Computed values

PBEsol predicts that Ba₂Ag₂PBi (space group P-6m2) (remark: doubtful) has an electronic density of states near the Fermi level (within about 0.4 eV) of 0.132 states/eV per atom.
PBEsol predicts that a neutral missing Ag atom (VAg) in YAu₄Ag (space group F-43m) (cell size N_atoms = 24) has an electronic density of states near the Fermi level (within about 0.4 eV) of 0.449 states/eV per atom.
LDA gives β-TiCl3 (space group P63/mcm) (remark: doubtful) an electronic density of states near the Fermi level (within about 0.4 eV) of 0.514 states/eV per atom.
PBEsol predicts that Ag-site Cd (CdAg) in Na₃AgIn₂ (space group Fd-3m) (1 in every 4 substituted) has an electronic density of states near the Fermi level (within about 0.4 eV) of 0.349 states/eV per atom.
r²SCAN+SOC predicts that Mo-site Ta (TaMo) in Mo₃CP₂ (space group R32) (x_Ta = 8.33%) has an electronic density of states near the Fermi level (within about 0.4 eV) of 0.389 states/eV per atom.
PBE+D3 gives a neutral H interstitial in GaAlSb2 (space group C2/m) (32-atom cell) an electronic density of states near the Fermi level (within about 0.4 eV) of 0.387 states/eV per atom.
PBEsol gives a sheet of HfSn2Te4SSe an electronic density of states near the Fermi level (within about 0.4 eV) of 0.303 states/eV per atom and a mixing enthalpy ΔH_mix with respect to HfSn₂S₅Se and HfSn₂Te₅Se in the same 2D structure of -25.51 meV per atom.
LDA gives NbWAl6 (space group Cmmm) an electronic density of states near the Fermi level (within about 0.4 eV) of 0.349 states/eV per atom.
r2SCAN predicts that Ag-site In (InAg) in NaAg₂ (space group P6/mmm) (1 in every 18 substituted) has an electronic density of states near the Fermi level (within about 0.4 eV) of 0.263 states/eV per atom.
r²SCAN+rVV10 gives Pd₄S (space group P-42₁c) an electronic density of states near the Fermi level (within about 0.4 eV) of 0.526 states/eV per atom.
PBE+D3(BJ) gives a neutral S-on-Ta antisite (STa) in TaWS₄ (space group P-3m1) (cell size N_atoms = 36) an electronic density of states near the Fermi level (within about 0.4 eV) of 0.281 states/eV per atom.
PBE gives NbB₂ (space group Cmmm) an electronic density of states near the Fermi level (within about 0.4 eV) of 0.327 states/eV per atom.
rev-vdW-DF2 gives a neutral interstitial H atom (Hᵢ) in HfZr₄C₂N₃ (space group Cm) (cell size N_atoms = 30) an electronic density of states near the Fermi level (within about 0.4 eV) of 0.253 states/eV per atom.
PBE predicts that ZrCuSiAs (space group P4/nmm) has an electronic density of states near the Fermi level (within about 0.4 eV) of 0.198 states/eV per atom.
TPSS predicts that a neutral missing Ge atom (VGe) (site 2 of 5) in ordered Sn₀.₁₂₅Ge₀.₆₂₅Si₀.₂₅ (space group R3m) (cell size N_atoms = 32) has an electronic density of states near the Fermi level (within about 0.4 eV) of 0.180 states/eV per atom.
rev-vdW-DF2 gives MgCdHf2Re4Fe4 (space group P1) an electronic density of states near the Fermi level (within about 0.4 eV) of 0.940 states/eV per atom, a spin polarisation near the Fermi level of -5.02 % and a highest spin magnetic moment among all atomic sites of 1.329 μ_B.